| crystal | space group | theory | average volume per atom [Å³ per atom] |
|---|---|---|---|
| SrCdSn | P63mc | DFT (r2SCAN) | 29.2 |